Calculated properties

With r²SCAN, we obtain for CaBe2Ge2-type Ni<sub>2</sub>LaAs<sub>2</sub> a ρ of 7.93 g/cc, a decomposition energy (negative if stable) of 10 meV/atom, a cohesive energy E<sub>c</sub> of 4.71 eV per atom and a DOS at the Fermi level of 0.38 per eV per atom.
Calculations on BaIr2B2 (space group I4/mmm) with r²SCAN yield a ρ of 10.17 g/cc, a decomposition energy (negative if stable) of -32 meV/atom, a cohesive energy E<sub>c</sub> of 6.32 eV per atom and a DOS at the Fermi level of 0.23 per eV per atom.
With r²SCAN, we obtain for iron nickel silicide (Fe<sub>4</sub>Ni<sub>15</sub>Si) (space group P4/mmm) a shear modulus μ of 107 GPa and a Young's modulus (Y) of 275 GPa.
With HSE06, we obtain for argyrodite Cu<sub>7</sub>PS<sub>6</sub> (space group P2<sub>1</sub>3) a formation energy from the elements of -0.34 eV per atom.
Calculations on indium telluride (InTe<sub>3</sub>) (space group Cmcm) with r²SCAN+rVV10 yield a magnetization M of 0.00 μB/atom.
With PBEsol, we obtain for lanthanum silicide (LaSi) (space group Cmcm) a bulk modulus B of 70 GPa.
With r²SCAN, we obtain for a (010) slab of strontium nickel antimonide (Sr<sub>2</sub>Ni<sub>9</sub>Sb) (space group Cmmm) a work function φ of 2.78 eV.
With r²SCAN+rVV10, we obtain for indium hafnium iodide (In<sub>2</sub>HfI<sub>6</sub>) (space group R-3) a magnetization M of 0.00 μB/atom.